GaAs2 [Pa-3] was studied in HSE06 (remark: doubtful), where its electronic DOS in a window of about ±0.4 eV centered on the Fermi energy equals 0.357 states/eV per atom.
AuGeTe4 [C2/m, #12] was studied in BEEF-vdW, where its volume equals 29.1 Å³ per atom.
Within LDA, ZrCu2Ge [Fm-3m] is found to have an electronic DOS in a window of about ±0.2 eV centered on the Fermi energy of 0.382 states/eV per atom and a mean Fermi velocity ⟨vF⟩ of 5.337 10⁵ m/s.
Within HSE06, Gd3ScC [Pm-3m] is found to have a magnetic moment of 4.68 μ_B/atom.
Within GW (G₀W₀@HSE06), NaAgF6 [R-3, #148] (+2% uniaxial strain along [1-100], other dimensions held) is found to have a calculated minimum direct band gap of 6.124 eV.
Within HISS, LaIBr2 [Cmc2_1, #36] (+1% uniaxial strain along [100]) is found to have a calculated energy band gap of 4.01 eV.
Within PBEsol, ordered Sc0.25In0.25Al0.5N [C2/m, #12] is found to have a bulk modulus of 223 GPa.
CdZn5Se3Te3 [P3m1, #156] was studied in PET-OMAD-S (machine-learned potential), where its c44 equals 18.24 GPa, its νH equals 0.318, its longitudinal acoustic velocity (polycrystalline average) equals 3.780 km/s, its polycrystalline transverse sound velocity equals 1.952 km/s and its θD^el equals 219.4 K.